Ga$_{4}$Zn$_{2}$InMgBa$_{2}$ in C222 by DFT (r2SCAN) => average volume per atom 23.7 Å^3/atom
Al$_{6}$P$_{3}$As$_{2}$Sb in P3m1 by DFT (PBEsol) (remark: doubtful: the gap is so narrow that the bands may be inverted) => direction-averaged hole mass m$_{h}$ (harmonic mean) 0.280 mₑ